DFT results

compound & space group & system & method & remark & surface energy [J/m2] & measured \\
\hline
AlB2-type LuSi$_2$ (11$\bar{2}$0) surface & - & slab thickness = 8.2 Å & GGA-PBE & - & 0.59 & - \\
AlGa$_3$P$_3$As (010) surface & Cm & slab thickness = 7.9 Å & DFT-LDA & doubtful: it includes the strain energy of another functional's geometry & 0.93 & - \\
B1 CaO (110) surface & - & slab thickness = 3.4 Å & rigid-ion Morse (force field) & - & 1.41 & CaO (Fm-3m): mean surface energy 1.31 J/m² (298 K, surface enthalpy) \\
Sn$_2$GeSeTe$_2$ (11$\bar{2}$0) surface & P3m1 & slab thickness = 4.3 Å & GGA-PBE & - & 0.15 & - \\
bcc W (110) surface & - & slab thickness = 11.3 Å & EAM (force field) & - & 2.31 & W (Im-3m): mean surface energy 2.9 J/m² \\
tetragonal HfO$_2$ (100) surface & - & slab thickness = 3.6 Å & MACE-MPA-0 (machine-learned potential) & - & 0.90 & - \\
monoclinic NbTe$_2$ (010) surface & - & slab thickness = 7.2 Å & GGA-PBEsol & - & 0.77 & - \\
MgCa (11$\bar{2}$0) surface & R$\bar{3}$m & slab thickness = 14.8 Å & MEAM (force field) & - & 0.49 & - \\
LaPt2GeSi & P4/nmm & (100) surface, 4.4 Å film & MACE-MPA-0 (machine-learned potential) & - & 1.02 & - \\
TiMo3CN & Imm2 & (100) surface, 6.4 Å film & DFT-LDA & doubtful: it includes the strain energy of another functional's geometry & 2.67 & - \\
NbVO$_4$ (100) surface & Imm2 & slab thickness = 6.0 Å & optB88-vdW & doubtful: it includes the strain energy of another functional's geometry & 0.58 & - \\
ZrVNi4 & C2/m & (100) surface, 15.5 Å film & DFT-LDA & doubtful: it includes the strain energy of another functional's geometry & 2.66 & - \\
wurtzite MgTe (10$\bar{1}$0) surface & - & slab thickness = 15.8 Å & PBEsol+D3 & doubtful: it includes the strain energy of another functional's geometry & 0.44 & - \\
ordered Mg$_{0.5}$Zn$_{0.5}$Se (11$\bar{2}$0) surface & R3m & slab thickness = 4.1 Å & GGA-PBE & - & 0.29 & - \\
Nb$_3$Te$_4$ (0001) surface & P6$_3$/m & slab thickness = 7.3 Å & MACE-MPA-0 (machine-learned potential) & - & 0.71 & - \\
InAl4P3As2 & R3m & (11-20) surface, 8.0 Å film & GGA-PBE & - & 0.70 & - \\
Li$_3$PS$_4$ (100) surface & I$\bar{4}$2m & slab thickness = 11.1 Å & PW91 & doubtful: it includes the strain energy of another functional's geometry & 0.44 & - \\
Ag (0001) surface & R$\bar{3}$m & slab thickness = 14.2 Å & EAM (force field) & - & 0.62 & Ag (Fm-3m): mean surface energy 1.14 J/m² \\
CoFe$_2$V (110) surface & P4/mmm & slab thickness = 4.0 Å & GGA-PBEsol & doubtful & 2.61 & - \\
Li2CuO2 & Immm & (010) surface, 5.5 Å film & MACE-MPA-0 (machine-learned potential) & - & 0.67 & - \\
cinnabar CdTe & P3121 & (10-10) surface, 17.0 Å film & MACE-MPA-0 (machine-learned potential) & - & 0.34 & - \\
Y2PtPdBi2 & R3m & (11-20) surface, 7.0 Å film & GGA-PBEsol & - & 1.19 & - \\
Ni$_2$LaGe$_2$ (100) surface & I4/mmm & slab thickness = 6.2 Å & r²SCAN & doubtful: it includes the strain energy of another functional's geometry & 1.41 & - \\
ilmenite CdSnO3 & R-3 & (0001) surface, 14.8 Å film & MACE-MPA-0 (machine-learned potential) & - & 0.63 & - \\
NiCoGe$_2$ (010) surface & Pmn2$_1$ & slab thickness = 21.3 Å & GGA-PBE & - & 2.09 & - \\
ZnMg$_2$O$_3$ (010) surface & Immm & slab thickness = 8.5 Å & PET-OMAD-S (machine-learned potential) & - & 0.88 & - \\
In$_6$P$_5$As (010) surface & Cm & slab thickness = 18.8 Å & GGA-PBEsol & - & 0.70 & - \\
ordered Ga$_{0.2}$Al$_{0.8}$P (100) surface & Imm2 & slab thickness = 5.8 Å & MACE-MPA-0+D3(BJ) (machine-learned potential) & - & 1.08 & - \\
AlYO$_3$ (11$\bar{2}$0) surface & R$\bar{3}$c & slab thickness = 10.6 Å & RPBE & doubtful: it includes the strain energy of another functional's geometry & 1.15 & - \\
InAl$_3$AsBi$_3$ (010) surface & Cm & slab thickness = 4.4 Å & PET-OMAD-S (machine-learned potential) & - & 0.39 & - \\
SnZnAg$_2$O$_4$ (010) surface & C2/m & slab thickness = 8.0 Å & MACE-MPA-0 (machine-learned potential) & - & 0.80 & - \\
SnGeSiN$_4$ (010) surface & P2$_1$/m & slab thickness = 7.8 Å & GGA-PBE & doubtful: it includes the strain energy of another functional's geometry & 1.69 & - \\